Calculated properties

## reaction Ni(CH2CHCH2)(Cp)* → Ni(cyclo[CCHCHCHCH])(CH2CHCH2)* + H* on Al/Ni-terminated NiAl(110) precovered with 0.6 Ni(Cp) per nm², periodic surface cell of 1.64 square nanometres
rev-vdW-DF2 results
remark: this method missed its lab check on clean surfaces' barriers; DFT didn't follow the whole path
Ea from the adsorbed reactant: 0.75 eV
reverse activation barrier from the separately adsorbed products: 1.52 eV
transition-state energy referenced to the vapor-phase reactant: 0.04 eV

## H loss from cyclo[CCHCHCHCH]* to the surface, giving cyclo[CCCHCHCH]* + H*, on Mo(111)
RPBE//rev-vdW-DF2 results
Ea from the adsorbed reactant: 0.62 eV

## α-cristobalite SiO2(101) surface with 4.9 single silanol groups per nm², O atom (in C3H11HfO3Si; bonded to Si and Hf) of the adsorbed product of the step Hf-O-H* + SiMe3(NMe2) → Hf-O-SiMe3* + HNMe2 (earlier: HfCl4 binds at O-H and loses Cl as HCl, then H2O replaces the grafted group's Cl with OH, releasing HCl (three times)), at a coverage of 0.61/nm²
r2SCAN+rVV10 results
remark: the product may have lower forms
bonded O–Si distance: 1.66 Å
bonded O–Hf distance: 1.92 Å
vertical distance above the highest heavy atom of the adsorbate-free surface: 2.5 Å

## zinc-blende GaAs (F-43m), chlorine at an interstitial site (Cl_i), minimum-energy geometry along the jump path
r2SCAN meta-GGA results
remark: a rival form or path lies close; this method missed its lab check
relaxation volume for q = +1, EF at the VBM: 27.2 Å³
V_rel (q = +1, EF = CBM): 45.0 Å³

## one excess Cu atom in methyl-terminated silicate glass (SiCOH) having 2 methyl groups per 3 Si atoms, charge state 0, ground-state site in each structural model, averaged over models
r2SCAN meta-GGA results
remark: not checked against measurements; the glass is a bond-switching model
solution energy referenced to bulk Cu: 3.43 eV
formation energy with μ_Cu set to the energy of an isolated Cu atom: -0.46 eV

## gas-phase reaction Zr(CH3)2Cp2 → Zr(CH2)Cp2 + CH4
transition-state theory on r2SCAN-D4//PBE0-D3(BJ) with Lindemann falloff results
remark: the same calculation in ωB97M-V missed its lab check on main-group rates
log10(k/s⁻¹) at 300 °C and 100 Pa N2: -1.5

## monoclinic HfO2, boron at an interstitial site (B_i), charge +3, atom: O with 1 B at 1.43 Å and 3 Hf at 2.18 to 2.32 Å, 1.4 Å from the defect
r2SCAN ΔSCF results
remark: such values missed their lab check
O 1s XPS chemical shift vs. the equivalent site in the defect-free crystal: 2.26 eV
O 1s BE shift referenced to the mean over O sites in the pristine host: 2.02 eV
initial-state term of ΔEB(O 1s) (defective minus perfect crystal, same site): 1.79 eV
final-state contribution to the O 1s core-level shift relative to the same site in the perfect crystal: 0.47 eV

## single selenium atom on an unsupported h-BN monolayer missing one nitrogen atom, the relaxed defect's two sides differ, and one is called the upper
r2SCAN+rVV10 results
remark: r2SCAN+rVV10 missed the one such barrier measured; only between two bound sites, not for getting free; leaving the opening costs more
barrier to pass through the sheet from where it lands (from above): 3.34 eV
barrier to pass through the sheet from where it lands (from below): 3.34 eV

## Cl-covered TiN(100) at a coverage of 8.4 Cl atoms/nm², starting from the clean surface, reaction HCl(g) → Cl(surface) + 1/2 H2(g), in-plane supercell area: 0.71 nm2
r2SCAN+rVV10 results
remark: not checked against measurements
average reaction energy from zero to this coverage: -1.37 eV

## clean TiN(100) versus NH2/NH-terminated amorphous Si3N4 (4.3 and 4.3 nm⁻², respectively), initial uptake of RuO4 after the inhibitor trichloro(propyl)silane (100 Pa; a full layer wherever it stays), p_precursor = 10 Pa
transition-state theory on r2SCAN+rVV10 (no better than guessing on published processes) results
remark: this method missed its lab check on sticking probabilities; first steps on ideal surfaces, not a film's selectivity; one patch of a glass that a learned potential made; the slab has a lower form; this approach missed its lab check on selectivity; uptake on Si3N4 may be too low; uptake on TiN(100) may be too high
log10(rate on TiN(100) / rate on Si3N4) at 250 °C: 10.0
log10(rate on TiN(100) / rate on Si3N4) at 350 °C: 9.2

## gas-phase dissociative electron attachment e⁻ + i-C3F7I → CF3CICF3⁻ + F, parent molecule: heptafluoro-2-iodopropane
r2SCAN-D4//ωB97X-D3(BJ) results
remark: not checked against measurements
thermochemical threshold Eth(0 K): 1.61 eV

## arsenic-doped 2H-MoSe2 (P63/mmc) at a doping level of 5.0×10²⁰ atoms/cm³ (1.56% Se-site substitution), periodically doped bulk layered solid, neutral dopants, cell held at the pristine r2SCAN+rVV10 size and shape, no spin-orbit interaction
r2SCAN on r2SCAN+rVV10 geometries results
remark: not checked against measurements
number of mobile holes per impurity atom: 1

## formation of CH3COOH and Si(GeH3)3(OGeH3) from CH3C(O)OOH and Si(GeH3)4 in aqueous solution, un-ionized molecules at 1 M in pure water, without explicit solvation
ωB97M-V/C-PCM//B3LYP-D4 results
remark: checked against only a few measurements
reaction free energy at 25 °C: -398.1 kJ/mol

## removal of one hydrogen atom from an isolated H2CS molecule to leave HCS
PBE0-D3(BJ)//ωB97X-D3(BJ) results
remark: not checked against measurements
D_0: 3.79 eV

## CCCHCC adsorbed on Al/Rh-terminated RhAl(110)
r2SCAN+rVV10//rev-vdW-DF2 results
remark: the same calculation in rev-vdW-DF2 missed its lab check
energy of formation from CH4(g) and H2(g): 9.04 eV

## near-interface oxygen vacancy in a-HfO2/a-InGa3Zn2O8, z = 5.0 Å into a-InGa3Zn2O8 (z = 0 at interface 1), bonding neighbors: 2 Ga, 1 Zn
TASK results
remark: one site in one model; shallow levels aren't counted; includes a wider rearrangement of the stack; a lower structure may be missing
Fermi-level-independent charge state in the band gap of amorphous InGa3Zn2O8: 2 e

## perovskite SrTiO3 with 1 Na for Sr and 1 F for O in 8 formula units, lowest arrangement found, stress-free, space group Cm, pseudocubic axes a ≤ b ≤ c
DFT-LDA results
remark: not checked against measurements; the cell is polar, so this may be a frozen ferroelectric's response; omits the quantum motion that keeps real SrTiO3 non-polar; includes local shifts around the defects
point-charge polarization with formal ionic charges: 9.6 μC/cm2

## reaction PtSi(s) + Pt(CH3)2(cod)(g) → Pt2Si(s) + 11/2 C(s) + 9/2 CH4(g), cod: 1,5-cyclooctadiene
rev-vdW-DF2 results
remark: this method missed its lab check, putting depositions too far uphill
electronic contribution to the reaction energy: -5.23 eV
reaction free energy ΔG(T = 200 °C, pi = 1 bar for each gas): -7.67 eV
reaction free energy ΔG(T = 300 °C, pi = 1 bar for each gas): -8.12 eV
reaction free energy ΔG(T = 400 °C, pi = 1 bar for each gas): -8.56 eV

## amorphous InGaZnO4 of low density (4.75 g/cm³), Ga atom (neighbours O at 1.82, 1.84 and 1.84 Å; H at 1.62 Å; nearest metal Zn at 2.71 Å; 1.62 Å from the defect) at an O vacancy holding one H (charge 0; as H on metal; the missing O was bonded to 1 In, 1 Ga and 1 Zn; nearest metals In at 1.8 Å, Zn at 2.0 Å, Ga at 2.3 Å, In at 3.7 Å and Zn at 4.1 Å)
LAK on r2SCAN geometries results
remark: not checked against measurements; a learned potential made the glass; the isotropic part lacks core polarization; this form is never the stable one in HSE06
isotropic hyperfine coupling a_iso of gallium-69: 591 MHz
gallium-69 principal hyperfine value of least magnitude: 557 MHz
intermediate-magnitude principal value of the ⁶⁹Ga hyperfine tensor: 558 MHz
principal value of A(⁶⁹Ga) with the largest magnitude: 659 MHz

## product complex for WF6 + Si(NH2)4 → W(NH2)F5 + SiF(NH2)3 in the gas phase, singlet; second reactant: a molecular model of an amino group; surface modeled: silicon nitride
PBE0-D3(BJ)//ωB97X-D3(BJ) results
remark: not checked against measurements
H(298 K) − ΣH(free reactants, 298 K): -87.1 kJ/mol

## octafluorocyclobutane adsorbed on bare α-Al2O3(0001), coverage 0.73 per nm², intact
RPBE-D3//r2SCAN+rVV10 results
remark: not checked against measurements
adsorption energy (negative if bound): -0.35 eV

## dissociation of surface-bound cyclo[C(CH2CH3)(SiH)CHCHCHCH] into cyclo[C(CH2CH3)(Si)CHCHCHCH]* and H* on CoSi2(111) terminated by Si
RPBE//rev-vdW-DF2 results
remark: not checked against measurements
reaction energy with each species adsorbed separately: -0.46 eV

## ZB InAs, rhenium dopant on an indium site (Re_In)
r2SCAN+rVV10 results
Bader charge of the Re atom in charge state +2: 0.56 e
Bader charge of the Re atom in charge state +1: 0.50 e
Bader charge of the Re atom in charge state 0: 0.43 e

## gas-phase reaction SnH3(OtBu) → SnH2(OtBu) + H
a collision-limit estimate on ωB97M-V//PBE0-D3(BJ) results
remark: not checked against measurements
log₁₀ of the upper-bound high-pressure-limit rate coefficient in s⁻¹ at 200 °C: -17.3
log₁₀ of the upper-bound high-pressure-limit rate coefficient in s⁻¹ at 300 °C: -11.4
log₁₀ of the upper-bound high-pressure-limit rate coefficient in s⁻¹ at 400 °C: -7.2